Crystal, Symmetry, Case, Theory, Result, experiment
zinc blende cuprous iodide, -, under biaxial strain of -1.5% in the (111) plane, DFT-LDA, calculated Eg (direct) 1.094 eV, "unstrained CuI (sphalerite, F-43m): band gap 2.95 eV (298 K, direct)"
Na4H3F, Pm-3m, "under uniaxial strain of +1% in the [110] direction, other dimensions fixed", DFT (PBEsol), electron effective mass m* 0.46 m_e, -